Compound	Space group	System	Theory	Mean density of states in a window of roughly ±0.2 eV centred on E_F [states/eV per atom]
TiSnSe4	P2/m	ultrathin sheet, 2 layers	vdW-DF2	0.279